DFT results

| compound | symmetry | theory | remark | formation energy [eV per atom] |
|---|---|---|---|---|
| MgMnZn2N | P4/mmm | GGA-PBEsol | not the ground state | 0.19 |
| CrRu5Si4 | P4/mmm | r2SCAN+rVV10 | not the ground state | -0.54 |